Computed values

| formula | space group | case | theory | V/N [A^3/atom] |
|---|---|---|---|---|
| MoW₆ | No. 69 | (010)-plane biaxial strain: -2% | GFN1-xTB (tight binding) | 16.9 |
| NiPt | No. 141 | - | MACE-MPA-0 (machine-learned potential) | 13.5 |